DFT results

Ta3Ga2 (P4/mbm), (211) surface
functional: r2SCAN
remark: on (211), next to Ga and Ta
N2 dissociation barrier relative to the adsorbed molecule at the r2SCAN level: 0.81 eV

Ca8Bi5As (I-4, No. 82), (001) surface plane
functional: r2SCAN
remark: on the first side of (001), next to Bi and Ca
N2 dissociation barrier relative to the adsorbed molecule at the r2SCAN level: 1.99 eV
energy barrier for dissociating gaseous N2 on the surface (r²SCAN): 1.73 eV
E_ads(dissociated N2, adjacent fragments, r2SCAN): 0.83 eV
N2 dissociation TS energy (r2SCAN): 1.727 eV

Th4GeAs3 (Pm-3m), (100) surface
functional: r2SCAN
remark: on the Th2GeAs side of (100), next to Ge and Th
N2 dissociation barrier relative to the adsorbed molecule at the r2SCAN level: 0.91 eV
energy barrier for dissociating gaseous N2 on the surface (r²SCAN): 0.57 eV
E_ads(dissociated N2, adjacent fragments, r2SCAN): -1.20 eV
N2 dissociation TS energy (r2SCAN): 0.566 eV

LiBa2Cu (P63/mmc), (0001) surface
functional: r2SCAN
remark: on (0001), next to Ba, Cu and Li
N2 dissociation barrier relative to the adsorbed molecule at the r2SCAN level: 0.68 eV
E_ads(dissociated N2, adjacent fragments, r2SCAN): -2.27 eV

Hf2Al3C4 (P63/mmc, No. 194), (0001) surface plane
functional: r2SCAN
remark: on the Al side of (0001), next to Al and C
N2 dissociation barrier relative to the adsorbed molecule at the r2SCAN level: 1.54 eV
energy barrier for dissociating gaseous N2 on the surface (r²SCAN): 1.30 eV
N2 dissociation TS energy (r2SCAN): 1.296 eV

Co4Ga13 (C2/m, No. 12), (11-1) surface plane
functional: r2SCAN
remark: on (11−1), next to Co and Ga
N2 dissociation barrier relative to the adsorbed molecule at the r2SCAN level: 3.38 eV
E_ads(dissociated N2, adjacent fragments, r2SCAN): 0.82 eV
N2 dissociation TS energy (r2SCAN): 2.329 eV

HfZr2O (Pnna, No. 52), (210) surface plane
functional: r2SCAN
remark: on (210), next to Hf and Zr
N2 dissociation barrier relative to the adsorbed molecule at the r2SCAN level: 0.26 eV
E_ads(dissociated N2, adjacent fragments, r2SCAN): -7.83 eV

LaNiIn4 (Cmcm, No. 63), (112) surface plane
functional: r2SCAN
remark: on (112), next to In, La and Ni
N2 dissociation barrier relative to the adsorbed molecule at the r2SCAN level: 1.78 eV
energy barrier for dissociating gaseous N2 on the surface (r²SCAN): 0.94 eV
N2 dissociation TS energy (r2SCAN): 0.938 eV

Er2PdGa3 (Cm), (20-1) surface
functional: r2SCAN
remark: on the first side of (20−1), next to Er, Ga and Pd
N2 dissociation barrier relative to the adsorbed molecule at the r2SCAN level: 0.78 eV
energy barrier for dissociating gaseous N2 on the surface (r²SCAN): 0.17 eV
E_ads(dissociated N2, adjacent fragments, r2SCAN): -1.75 eV
N2 dissociation TS energy (r2SCAN): 0.17 eV

YPdCd2 (Cmcm, No. 63), (010) surface plane
functional: r2SCAN
remark: on (010), next to Cd and Y
N2 dissociation barrier relative to the adsorbed molecule at the r2SCAN level: 0.89 eV
E_ads(dissociated N2, adjacent fragments, r2SCAN): -1.13 eV
N2 dissociation TS energy (r2SCAN): 0.094 eV

Ca4AuZn3 (Pmm2, No. 25), (001) surface plane
functional: r2SCAN
remark: on the first side of (001), next to Ca and Zn
N2 dissociation barrier relative to the adsorbed molecule at the r2SCAN level: 1.07 eV
energy barrier for dissociating gaseous N2 on the surface (r²SCAN): 0.48 eV
E_ads(dissociated N2, adjacent fragments, r2SCAN): -1.77 eV
N2 dissociation TS energy (r2SCAN): 0.479 eV

rhombohedral Y2Fe17 (R-3m, No. 166), (10-11) surface plane
functional: r2SCAN
remark: on (10−11), next to Fe and Y
N2 dissociation barrier relative to the adsorbed molecule at the r2SCAN level: 1.10 eV
E_ads(dissociated N2, adjacent fragments, r2SCAN): -2.77 eV
N2 dissociation TS energy (r2SCAN): -0.102 eV

La3MgO (Pm-3m, No. 221), (100) surface plane
functional: r2SCAN
remark: on the La2O side of (100), next to La and Mg
N2 dissociation barrier relative to the adsorbed molecule at the r2SCAN level: 0.94 eV
E_ads(dissociated N2, adjacent fragments, r2SCAN): -5.01 eV
N2 dissociation TS energy (r2SCAN): -2.346 eV

Y2Ir (Pnma, No. 62), (001) surface plane
functional: r2SCAN
remark: on (001), next to Ir and Y
N2 dissociation barrier relative to the adsorbed molecule at the r2SCAN level: 1.19 eV
E_ads(dissociated N2, adjacent fragments, r2SCAN): -1.64 eV

TmRuP (P-62m), (11-21) surface
functional: r2SCAN
remark: on the TmP side of (11−21), next to Ru and Tm
N2 dissociation barrier relative to the adsorbed molecule at the r2SCAN level: 1.43 eV
energy barrier for dissociating gaseous N2 on the surface (r²SCAN): 0.40 eV
E_ads(dissociated N2, adjacent fragments, r2SCAN): 0.03 eV
N2 dissociation TS energy (r2SCAN): 0.40 eV

Y3Si2 (P4/mbm, No. 127), (001) surface plane
functional: r2SCAN
remark: on the Y side of (001), next to Y
N2 dissociation barrier relative to the adsorbed molecule at the r2SCAN level: 1.48 eV

MAX-phase Zr2InN, (0001) surface plane
functional: r2SCAN
remark: on the Zr side of (0001), next to Zr
N2 dissociation barrier relative to the adsorbed molecule at the r2SCAN level: 0.69 eV
E_ads(dissociated N2, adjacent fragments, r2SCAN): -5.79 eV

Ti6PtZn (Pm-3, No. 200), (100) surface plane
functional: r2SCAN
remark: on the Ti2Zn side of (100), next to Ti
N2 dissociation barrier relative to the adsorbed molecule at the r2SCAN level: 0.17 eV
E_ads(dissociated N2, adjacent fragments, r2SCAN): -4.52 eV

BaAu5 (P6/mmm), (20-21) surface
functional: r2SCAN
remark: on (20−21), next to Au and Ba
N2 dissociation barrier relative to the adsorbed molecule at the r2SCAN level: 5.05 eV
energy barrier for dissociating gaseous N2 on the surface (r²SCAN): 4.87 eV
E_ads(dissociated N2, adjacent fragments, r2SCAN): 3.77 eV
N2 dissociation TS energy (r2SCAN): 4.869 eV

Mn3Co8Si5 (Pm-3m, No. 221), (110) surface plane
functional: r2SCAN
remark: on the MnCo2Si side of (110), next to Co, Mn and Si
N2 dissociation barrier relative to the adsorbed molecule at the r2SCAN level: 2.11 eV
energy barrier for dissociating gaseous N2 on the surface (r²SCAN): 1.26 eV
E_ads(dissociated N2, adjacent fragments, r2SCAN): -0.86 eV
N2 dissociation TS energy (r2SCAN): 1.261 eV

Nb2S (C2/m), (001) surface
functional: r2SCAN
remark: on (001), next to Nb
N2 dissociation barrier relative to the adsorbed molecule at the r2SCAN level: 2.49 eV
energy barrier for dissociating gaseous N2 on the surface (r²SCAN): 1.79 eV
E_ads(dissociated N2, adjacent fragments, r2SCAN): -1.85 eV
N2 dissociation TS energy (r2SCAN): 1.794 eV

Fe13Ga3 (Amm2), (100) surface
functional: r2SCAN
remark: on the first side of (100), next to Fe and Ga
N2 dissociation barrier relative to the adsorbed molecule at the r2SCAN level: 1.95 eV
energy barrier for dissociating gaseous N2 on the surface (r²SCAN): 1.67 eV
E_ads(dissociated N2, adjacent fragments, r2SCAN): 1.20 eV
N2 dissociation TS energy (r2SCAN): 1.669 eV

C54 TiGe2 (Fddd, No. 70), (131) surface plane
functional: r2SCAN
remark: on (131), next to Ge and Ti
N2 dissociation barrier relative to the adsorbed molecule at the r2SCAN level: 1.94 eV
energy barrier for dissociating gaseous N2 on the surface (r²SCAN): 1.21 eV
E_ads(dissociated N2, adjacent fragments, r2SCAN): -0.45 eV
N2 dissociation TS energy (r2SCAN): 1.212 eV

Co4AlGe3 (R3, No. 146), (10-11) surface plane
functional: r2SCAN
remark: on the second side of (10−11), next to Al, Co and Ge
N2 dissociation barrier relative to the adsorbed molecule at the r2SCAN level: 2.54 eV
energy barrier for dissociating gaseous N2 on the surface (r²SCAN): 1.59 eV
E_ads(dissociated N2, adjacent fragments, r2SCAN): 1.00 eV
N2 dissociation TS energy (r2SCAN): 1.593 eV

MnAl3 (I4/mmm), (112) surface
functional: r2SCAN
remark: on (112), next to Al and Mn
N2 dissociation barrier relative to the adsorbed molecule at the r2SCAN level: 1.61 eV
energy barrier for dissociating gaseous N2 on the surface (r²SCAN): 1.44 eV
E_ads(dissociated N2, adjacent fragments, r2SCAN): -1.47 eV
N2 dissociation TS energy (r2SCAN): 1.440 eV